BaCuAl (Pnma) by DFT-r2SCAN -> D(E_F) 0.18 per eV per atom